First-principles data

With HSE06 on r2SCAN geometries, we obtain for scandium replacing silicon at the carbon core of the Lomer edge dislocation in SiC [F-43m] (Burgers vector 1/2⟨110⟩, line along ⟨110⟩, glide plane (001), core structure: 5/7 ring, one defect per 12.3 Å of line) (remark: the same calculation in r2SCAN missed its lab check in Si; the crystal between the cell's cores is strongly sheared) a binding energy to the dislocation (positive if they attract, charge -1) of 2.74 eV.
Calculations on interstitial F at the Ga core of the 60° perfect dislocation in GaAs [F-43m] (Burgers vector 1/2⟨110⟩, line along ⟨110⟩, glide plane (111), core structure: glide set, with a 5/7 ring and a single period, one defect per 16.0 Å of line) with HSE06 on r2SCAN geometries (remark: the same calculation in r2SCAN missed its lab check in Si; includes the potential of a charged line, which depends on the cell) yield a binding energy to the dislocation (positive if they attract, Fermi level 0.17 eV above the valence band) of 1.88 eV and a binding energy to the dislocation (positive if they attract, Fermi level 1.08 eV above the valence band) of 1.40 eV.